BiSbTe₃ [P2/m, No. 10]; SevenNet-0+D3(BJ) (machine-learned potential); bulk modulus B: 43 GPa
SnO [Pmn21]; HSE06 hybrid DFT; computed band gap: 2.1 eV [lab value: SnO (P4/nmm): band gap = 0.7 eV (indirect, optical absorption)]
TiNbO₄ [Cmmm, No. 65], (1 0 0) surface plane, film 6.6 angstroms in thickness; GGA-PBEsol; workfunction: 4.7 eV
HfSnS2Se2 [P3m1], Sb substituting for S (next to 3 Hf), 1 in 8; r²SCAN+D3(BJ); substitutional energy: 3.5 eV
PdPtSi₂ [P2₁/m, No. 11], (0 1 0) surface plane, film 5.3 angstroms in thickness; GGA-PBEsol; workfunction: 4.8 eV
Sn₄Cu₃Au [P2/m, No. 10]; GGA-PBE; electronic DOS in a window of about ±0.4 eV centered on the Fermi energy: 0.366 states/eV per atom
alpha-molybdenum trichloride; HSE06@PBE; magnetic moment: 0.2 μ_B/atom
nickel monosilicide [Pmmn, No. 59]; GGA-PBEsol; electronic DOS in a window of about ±0.2 eV centered on the Fermi energy: 0.272 states/eV per atom; avg. Fermi velocity vF: 5.797 10⁵ m/s
ScCoSi [Pnma], (010) surface, 5.9 Å film; GGA-PBEsol; mean nearest-neighbour (NN) spacing: 2.380 Å; z_max − z_min of the slab's atomic positions: 3.879 Å; smallest interatomic separation: 2.252 Å
W14TaMo [I-42m]; r2SCAN meta-GGA; formation enthalpy: 0.1 eV atom⁻¹
SrZn2Ag [P4/mmm], (110) surface, 4.9 Å film; GGA-PBEsol; E_surf: 0.5 J m-2
silica [P6₃22, No. 182], neutral V_O center (site 1 of 2), supercell of 36 atoms, under silicon-rich conditions; PET-OMat-S (machine-learned potential); formation enthalpy: 0.9 eV
3R-tungsten disulfide [R3m, No. 160], sheet, 1 layer thick; GGA-PBEsol; hole effective mass mh* harmonically averaged over directions: 0.413 m0
Ga₅P₂As₂Sb [Cm, No. 8], neutral Sb_As center (site 1 of 2), simulation box of 30 atoms; r²SCANh; computed largest energy gap near the Fermi level: 0.513 eV; computed ε(lowest unoccupied) − ε(highest occupied): 0.513 eV
Zn₃Mg₂S₅ [Cm, No. 8]; HSE06@PBE; computed largest energy gap near the Fermi level: 3.579 eV; computed ε(lowest unoccupied) − ε(highest occupied): 3.579 eV
AgTe2Se [I4/mmm], (100) surface, 8.8 Å film; GGA-PBE; E_surf: 0.2 J m-2
SnSSe [P6₃mc, No. 186], sheet, N = 2 layers; HSE06@PBE; computed min. direct gap: 1.921 eV
WTa [P2/m, No. 10], (0 1 0) surface plane, film 11.3 angstroms in thickness; GGA-PBEsol; E_surf: 3.1 J m-2
AgP₂BiS₆, sheet; r2SCAN meta-GGA; computed largest energy gap near the Fermi level: 2.369 eV; computed ε(lowest unoccupied) − ε(highest occupied): 2.369 eV
Pb3STe2 [I4/mmm]; r²SCANh; computed min. direct gap: 0.693 eV
Sb2Te3 [Immm], (100) surface, 8.6 Å film; DFT-LDA; workfunction: 4.7 eV [lab value: Sb2Te3 (R-3m): work function = 4.45 eV (bulk material)]
rubidium trisulfide [Cmc2₁, No. 36], (1 0 0) surface plane, film 14.7 angstroms in thickness; HSE06@PBE; E_vac − E_CBM: 2.8 eV
thortveitite-type scandium disilicate; MACE-MPA-0 (machine-learned potential); formation enthalpy: -3.3 eV atom⁻¹
Bi₂Sn₆AuPd [P2, No. 3], (0 0 1) surface plane, film 5.9 angstroms in thickness; DFT-LDA (remark: doubtful); electronic DOS in a window of about ±0.2 eV centered on the Fermi energy: 0.525 states/eV per atom